Q: What does r²SCAN+D3(BJ) give for WVS₂Se₂ (P6̄m2, No. 187)?
A: The net magnetic moment is 0.16 μB per atom.